Computed values

According to PBEsol ΔSCF on HSE06 geometries, an O atom (bonded to 1 Al at 1.83 Å and 3 Hf at 2.12 to 2.30 Å; 2.6 Å from the defect's centre; 0.6 Å into the amorphous HfO2 from the interface) at an O vacancy (charge -2; 0.5 Å into the amorphous Al2O3 from the interface) in a stack of a-HfO₂/a-Al₂O₃ stack (remark: atoms' shifts narrowly missed their lab check; one small model of the interface) has an O 1s BE shift (reference: mean peak position inside the amorphous HfO₂, defect absent) of 0.44 eV, an initial-state O 1s CLS vs. the mean line of the defect-free a-HfO₂ interior of 0.33 eV and a screening contribution to the O 1s binding-energy shift with respect to the average inside the a-HfO₂ without the defect of 0.11 eV.
At the DD-RSH-CAM level, niobium substituting for tin (Nb_Sn) in rutile stannic oxide (remark: this method missed its lab check on levels) shows a full width at half maximum of the emission band at 300 K for hole capture at charge 0 of 0.67 eV.
At the r²SCAN on r²SCAN+rVV10 geometries level, the reaction B-C + HF → B-F + H-C of one molecule with one B-C bond in amorphous SiBCN (hydrogen content 8 at.%, cell composition Si₂₈B₂₄N₅₄C₈H₁₀) (arithmetic mean across 3 typical bonds) (remark: the same calculation in r2SCAN+rVV10 missed its lab check on reaction energies; the glass is a bond-switching model; this glass's gap and easiest reactions may be those of defects; many such bonds gave no path) shows a reaction energy relative to the gas-phase molecule and the pristine glass (negative = exothermic) of -0.61 eV.
At the HSE06-D3(BJ)//r²SCAN+rVV10 level, the reaction NH2* + H* → NH* + H2(g) (elimination from an adsorbed fragment; the group's H leaves with the other site's H) at two neighbouring top atoms (Ga-NH2 and Ga-H) on H-terminated GaN(0001) apart from the reaction site (H adatoms at 0.75 per surface atom, 1.05 nm² cell) (remark: not checked against measurements; the surface rearranged as it relaxed) shows a reaction energy including product desorption of 1.56 eV, a ΔE(ads. products), pre-desorption reaction energy of 1.33 eV and an E_des (product) of 0.23 eV.
At the PBEsol + defect scattering theory level, copper substituting for rhodium (Cu_Rh) in rhodium aluminide (Pm3̄m, #221) (remark: not checked against measurements) shows a dilute-limit defect resistivity per at.% of 7.49 μΩ cm per at.%.
At the r²SCAN ΔSCF on r²SCAN+rVV10 geometries level, a Cl atom (bonded to Si, and to W of the surface) of intact adsorbed SiMe3Cl on clean W(110) (surface coverage 0.88 nm⁻²) (remark: its lab check passed, but had no case like this; at best metastable, as a reacted form is lower) shows a Cl 2p3/2 binding energy (referenced to the Fermi level, calibrated to one measured line) of 199.94 eV.
At the PBE0-D3(BJ)//ωB97X-D3(BJ) level, the gas-phase dissociation GaMe2(nBu) → GaMe2 + nBu (remark: not checked against measurements) shows a 0 K bond dissociation energy of 2.94 eV.
At the PBEsol level, wurtzite AlN co-doped with Mg (16.7% of cation sites) and Ta (8.33% of cation sites) ((0001) film, biaxial strain ε = 0%, one Al₃₆Mg₈Ta₄N₄₈ quasirandom cell, no domain walls) (remark: not checked against measurements) shows a piezoelectric tensor component e33 of 1.90 C m⁻², a piezoelectric tensor component e31 of -0.60 C m⁻², a piezoelectric tensor component e15 of -0.30 C m⁻² and a piezoelectric stress constant e31,f of a clamped thin film of -1.41 C m⁻².